Calculated properties

DFT-r2SCAN run on Pr₆Mg₂₃C [Fm-3m] finished: field gradient Vzz (C) = 0.00 ×10²¹ V/m²
DFT-r2SCAN run on TiMnAl₂ [P4/mmm] finished: field gradient Vzz (Ti) = 2.27 ×10²¹ V/m², field gradient's asymmetry (Ti) = 0.00, quadrupole coupling size (Ti) = 13.6 MHz, highest NQR line (Ti) = 2.91 MHz, field gradient Vzz (Mn) = 2.95 ×10²¹ V/m², field gradient's asymmetry (Mn) = 0.00